First-principles data

Task: estimate the ωB97M-V//ωB97X-D3(BJ) result for gaseous Sr(C5Me5) (name: (pentamethylcyclopentadienyl)strontium).
Answer: Sr 5s AO contribution to the ionized MO (vertical ionization) 92 %, ionized-orbital character not attributable to occupied free-atom shells (vertical ionization) 6 % and RMS radius of the vertically ionized orbital 2.5 Å